SnSrZr2O6 (space group #38) | MACE-MPA-0 (machine-learned potential) (remark: without LO-TO splitting) | maximum zone-center phonon frequency (no LO-TO splitting) 726 cm-1